crystal; system; method; remark; result
a-InGaZnO4 (cooling rate 270 K/ps); "O atom (bonded to 1 In, 1 Ga and 1 Zn; 3.63 Å from the defect) at an O vacancy holding one H (charge -1; as H on metal; the missing O was bonded to 2 In, 1 Ga and 1 Zn; nearest metals Zn at 1.8 Å, In at 1.8 Å, Ga at 1.9 Å, In at 2.7 Å and Ga at 3.3 Å)"; r2SCAN; "such values missed their lab check; a learned potential made the glass; it may ionize in a larger cell; metals trap two of the electrons, and in HSE06 such forms are almost never as stable as charge +1; includes a lasting rearrangement of the glass"; "quadrupole coupling C_Q of ¹⁷O 4.57 MHz; field-gradient asymmetry η 0.16"
the reaction chd* → cyclo[CH2CHCHCHCHCH]* + H* on Mo(110) precovered with 10.7 H per nm²; 1.12 nm² cell, chd: 1,3-cyclohexadiene; harmonic transition-state theory on r2SCAN+rVV10//rev-vdW-DF2; "the same calculation in rev-vdW-DF2 missed its lab check on clean surfaces' barriers; may be too fast, as any rise to the separated fragments isn't counted"; "log10 of the forward rate constant in s⁻¹ (200 °C) 11.6; log10 of the forward rate constant in s⁻¹ (300 °C) 11.9; log10 of the forward rate constant in s⁻¹ (400 °C) 12.0"
gas-phase dissociative ionization e⁻ + Rh(dmae) → Rh + dmae⁺ (rearranged) + 2 e⁻; dmae: 2-dimethylaminoethoxo; PBE0-D3(BJ)//ωB97X-D3(BJ); "not checked against measurements; a ground state's spin is unsure; an atom's spin-orbit lowering may be too small"; thermochemical threshold energy at 0 K 8.04 eV
SiOCH, modeled as methylated amorphous SiO2 with 2.8 Si-CH3 and 1.4 OH per nm²; "reaction O-[C4H12NSi]* + RuCp2 → O-Ru(C5H5)* + [C4H12NSi]C5H5 (RuCp2 = bis(cyclopentadienyl)ruthenium) at a full inhibitor layer of bis(dimethylamino)dimethylsilane (bound by SiMe2(NMe2)2 + H* → SiC4H12N* + C2H7N; 0.7 per nm²), cell footprint 1.45 nm², gas pressure set to 10 Pa"; transition-state theory on rev-vdW-DF2//r2SCAN+rVV10; "not checked against measurements; a higher saddle may lie on the way; one patch of a glass that a learned potential made; the slab may have a lower form; with estimated vibrations"; log10 of the rate constant of the reaction from the adsorbed state in s⁻¹ (250 °C) -21.2
an extra Be atom in amorphous Si3N4; charge 0, mean over cells' lowest sites; r2SCAN; "a learned potential made the glass; the guest binds to a flaw of the glass in some cells"; "Bader charge of Be 1.73 e; net spin moment 0 μB"
Ru(0001) (clean surface); C atom (bonded to 3 H and C) of intact adsorbed MeCHO, 0.99 nm⁻² coverage; PBEsol ΔSCF on r2SCAN+rVV10 geometries; at best metastable, as a reacted form is lower; core-level C 1s binding energy (from the Fermi level, calibrated to one measured line) 284.49 eV
the gas-phase dissociation Mn(OH) → Mn + OH; -; PBE0-D3(BJ)//ωB97X-D3(BJ); not checked against measurements; bond dissociation energy at 0 K 3.44 eV
HfCl4 on fluorinated wurtzite ZnO(10-10) with 11.9 F/nm²; coverage 0.75 per nm², reacted: split into HfCl3 (on F, O and Zn) and Cl (on Zn), 1 Hf-Cl bond opened; rev-vdW-DF2//r2SCAN+rVV10; "not checked against measurements; the surface is metastable, as it has a lower form; other products may be lower"; reactive adsorption energy from the gas (negative if exothermic) -2.25 eV
(-111)-oriented monoclinic ZrO2 after surface hydroxylation (4.5 × 10¹⁴ OH/cm² in bridging sites); "surface Zr atom (bonded to 6 O, and to O of the adsorbate; 1.7 Å below the adsorbate-free surface's top heavy atom) beside intact adsorbed MeOH, 0.75 nm⁻² coverage"; r2SCAN ΔSCF on r2SCAN+rVV10 geometries; "its lab check passed, but had no case like this; a bond of the surface opens; less sure for a transition metal in a compound"; "core-level Zr 3d5/2 binding-energy shift (relative to the substrate's own line) 0.05 eV; initial-state part of the Zr 3d5/2 shift (relative to the substrate's own line) -0.04 eV; final-state (screening) part of the Zr 3d5/2 shift (relative to the substrate's own line) 0.09 eV"
In_3 on H-terminated Si(100)-(2×1), one H per dimer atom; putative global minimum, unreacted with the surface; PBEsol; "the same calculation in r2SCAN+rVV10 missed its lab check; rests on an intact structure that is metastable against reacting with the surface; the flat form isn't level"; "binding energy per atom against isolated adatoms (positive if bound) 0.23 eV; energy to detach one atom as an isolated adatom 0.51 eV; binding energy per atom against free atoms (positive if bound) 1.68 eV"
bare Cu(111) slab; "reaction [C4H9S]* + Ru(tmm)(CO)3 → [C4H9S]Ru(tmm)(CO)2* + CO (Ru(tmm)(CO)3 = tricarbonyl(trimethylenemethane)ruthenium) at a full inhibitor layer of diethyl sulfide (bound by Et2S → C4H9S* + ½ H2; 2.7 per nm²), cell footprint 1.48 nm², gas pressure set to 10 Pa"; transition-state theory on optB88-vdW//r2SCAN+rVV10; "not checked against measurements; an unconfirmed saddle; with estimated vibrations"; "Arrhenius activation energy of the reaction from the adsorbed state (250 °C) 1.48 eV; log10 of the rate constant of the reaction from the adsorbed state in s⁻¹ (250 °C) -1.2; log10 of the reverse rate constant in s⁻¹ (250 °C) 8.5; log10 of the reaction probability per collision (250 °C) -15.0"
aqueous [TeCl2(OH)2(H2O)]; distorted square pyramidal, singlet; B3LYP-D4/C-PCM with no outer waters; -; highest harmonic wavenumber 3824 cm-1